Simulation summary

K3ZnF6 (P-1) ((001) biaxial strain, ε = -1.5%) was studied in DFT-PBEsol, where its strain energy equals 0.742 meV/atom and its ⟨σ∥⟩ (tension positive) equals -0.490 GPa. Within DFT-PBEsol, Al4SiGe3P4 (Cm) ((001) biaxial strain, ε∥ = +2%, ε⊥ = 0) is found to have a strain energy of 10.06 meV/atom and a ⟨σ∥⟩ (tension positive) of 3.662 GPa. Within PET-MAD-S 1.6 (machine-learned potential), AlPS2Se2 (P1) is found to have a formation energy from the elements of -0.60 eV/atom. Within mBEEF, LaBiInS4Cl (Cm) is found to have a hole effective mass (harmonic mean over directions) of 1.157 mₑ.